The In_{Hg} defect in orthorhombic Cu2HgGeS2Se2 (space group Fmm2, No. 42) (1/4 substitution) was studied in HSE06 (remark: doubtful: it includes the strain energy of another functional's geometry), where its substitution energy equals 0.14 eV. Within PBEsol, the Sn_{Si} defect in tetragonal W2Si (space group I4/mcm, No. 140) (1/8 substitution) is found to have a substitution energy of 4.07 eV. Within MACE-MPA-0 (machine-learned potential), the Sn_{Al} defect in cubic HfRuCoAl (space group F-43m, No. 216) (1/8 substitution) is found to have a substitution energy of 0.86 eV. The Cu_{Mg} defect in tetragonal MgNi2In (space group P4/mmm, No. 123) (1/8 substitution) was studied in BEEF-vdW, where its substitution energy equals 0.70 eV.